Computed values

formula  symmetry  case  method  density of states within about 0.2 eV of the Fermi energy [states/eV per atom]  energy relative to the unstrained structure [meV per atom]  mean in-plane normal stress in the tension-positive convention [GPa]
silver antimonide (Ag3Sb)  Pmmn  +2% isotropic strain within the (010) plane  PBE  0.248  4.613  1.880